Calculated properties

1. trigonal Ag₃O (space group P3̄1m, #162): r2SCAN formation energy -0.1 eV/atom
2. monoclinic Cu₃In₂GaSe₆ (space group C2, #5): r2SCAN formation energy -0.6 eV/atom
3. orthorhombic Li₃MgZn (space group Cmcm, #63): r2SCAN formation energy -0.1 eV/atom
4. orthorhombic CoOs (space group Pmma, #51): r2SCAN formation energy 0.2 eV/atom
5. cubic NaSrSnNbO₆ (space group F4̄3m, #216): HSEsol formation energy -2.5 eV/atom
6. tetragonal Ba₄CaTi₅O₁₅ (space group P4/mmm, #123): r2SCAN formation energy -3.4 eV/atom
7. Li2Fe3F8 (space group P-1): HSE06 formation energy -2.7 eV/atom
8. orthorhombic LaZn₃As₃ (space group Pnma, #62): r²SCAN+rVV10 formation energy -0.7 eV/atom
9. hexagonal Y₃SiN₂ (space group P6₃/mmc, #194): r2SCAN formation energy -1.4 eV/atom
10. Rb5Sb2P2 (space group C2/m): r2SCAN formation energy -0.5 eV/atom
11. Sc5AsS4 (space group Immm): r2SCAN formation energy -2.0 eV/atom
12. orthorhombic ZnInGeAs₃ (space group C222, #21): r2SCAN formation energy -0.2 eV/atom
13. orthorhombic Hf₃Sn (space group Cmcm, #63): r2SCAN formation energy -0.3 eV/atom
14. AgGe2Te3 (space group C2/m): r²SCAN+rVV10 formation energy 0.0 eV/atom
15. chalcopyrite BeSnAs₂ (space group I4̄2d, #122): HSEsol formation energy -0.3 eV/atom
16. tetragonal Hf₃Zr₂Si₄ (space group P4₁2₁2, #92): r2SCAN formation energy -0.9 eV/atom